| Crystal | Symmetry | Case | Theory | Result |
|---|---|---|---|---|
| orthorhombic Ca4N2S | Cmcm | - | r²SCAN | low-frequency dielectric constant 19.5 |
| BaVTeO6 | P-31c | at 300 K | r²SCAN | intragrain lattice thermal conductivity along a for a grain size of 100 nm 3.6 W/m-K; phonon thermal conductivity in the b direction inside one 100 nm grain 3.6 W/m-K; lattice thermal conductivity along the c axis within a single 100 nm grain 1.8 W/m-K |